DFT results

Formula & Space group & System & Method & Result \\
\hline
WPCl & - & freestanding sheet, +2% biaxial strain in its plane & rSCAN & energy relative to the unstrained cell 9.406 meV/atom; mean in-plane stress, positive in tension 2.668 N/m \\
W3MoSe6Te2 & P3m1 & +1.5% biaxial strain in the (0001) plane, other dimensions held & MACE-MPA-0+D3(BJ) (machine-learned potential) & energy relative to the unstrained cell 5.350 meV/atom; mean in-plane stress, positive in tension 2.607 GPa \\
Al$_2$Ta$_7$TiC$_6$ & P3m1 & -1.5% biaxial strain in the (0001) plane & PET-OMAD-S (machine-learned potential) & energy relative to the unstrained cell 7.313 meV/atom; mean in-plane stress, positive in tension -6.412 GPa \\
HfNbAlC & P-3m1 & -1.5% uniaxial strain along [0001] & PET-MAD-S 1.6 (machine-learned potential) & energy relative to the unstrained cell 3.006 meV/atom; uniaxial stress, positive in tension -4.033 GPa \\